Computed values

| Crystal | Case | Method | Remark | Al Bader charge (ground state) [e] | Final-state Bader charge of Al, including the core-hole charge [e] |
|---|---|---|---|---|---|
| bare α-Al2O3(0001) | surface Al atom (bonded to 3 O, and to O of the adsorbate; 0.3 Å above the adsorbate-free surface's top heavy atom) beside intact adsorbed acetic acid, coverage 0.73 per nm² | r2SCAN on r2SCAN+rVV10 geometries | at best metastable, as a reacted form is lower | 2.48 | 2.99 |